{"formula": "Si0.56Al0.44O0.985N0.53 glass", "xc": "r2SCAN+rVV10", "remark": "a learned potential made the glass", "material density [g cm⁻³]": 2.908, "modulus of elasticity [GPa]": 160, "mean coordination of the cations": 4.17, "average bond length d_avg [Å]": 1.754, "formation energy per atom [eV/atom]": -2.32}
{"formula": "(SiO2)0.69(CaO)0.31 glass", "xc": "DFT-r2SCAN", "remark": "a learned potential made the glass", "ε_s": 6.02}
{"formula": "(SiO2)0.936(Al2O3)0.064 glass", "xc": "r2SCAN with HSE06's shift", "remark": "a learned potential made the glass", "theoretical band gap energy by the Tauc method [eV]": 7.39, "index of refraction at 633 nm": 1.479}
{"formula": "(SiO2)0.818(Na2O)0.105(ZrO2)0.077 glass", "xc": "DFT-r2SCAN", "remark": "a learned potential made the glass", "ε_s": 5.24}
{"formula": "amorphous Ti49La25Zr14Nb12 oxide", "xc": "r2SCAN with HSE06's shift", "remark": "a learned potential made the glass", "theoretical band gap energy by the Tauc method [eV]": 4.25, "index of refraction at 633 nm": 2.214}
{"formula": "amorphous Fe74B16Zr10", "xc": "DFT-r2SCAN", "remark": "a learned potential made the glass", "material density [g cm⁻³]": 7.290, "average atomic coordination": 12.1, "average bond length d_avg [Å]": 2.554, "formation energy per atom [eV/atom]": 0.0223}
{"formula": "amorphous Sb11Se89", "xc": "r2SCAN+rVV10", "remark": "a learned potential made the glass", "material density [g cm⁻³]": 4.496, "modulus of elasticity [GPa]": 13.6, "formation energy per atom [eV/atom]": 0.0314}
{"formula": "(ZrO2)0.536(Ta2O5)0.19(HfO2)0.274 glass", "xc": "DFT-r2SCAN", "remark": "a learned potential made the glass", "ε_s": 20.7}
{"formula": "(Ta2O5)0.57(Al2O3)0.43 glass", "xc": "DFT-r2SCAN", "remark": "a learned potential made the glass", "ε_s": 12.6}
{"formula": "(HfO2)0.551(TiO2)0.326(Al2O3)0.124 glass", "xc": "r2SCAN with HSE06's shift", "remark": "a learned potential made the glass", "theoretical band gap energy by the Tauc method [eV]": 4.20, "index of refraction at 633 nm": 2.124}
{"formula": "Si0.65Al0.29Y0.06O1.238N0.391 glass", "xc": "DFT-HSE06", "remark": "a learned potential made the glass", "theoretical E_g (with band tails) [eV]": 4.79}
{"formula": "(SiO2)0.91(SrO)0.09 glass", "xc": "DFT-r2SCAN", "remark": "a learned potential made the glass", "ε_s": 4.64}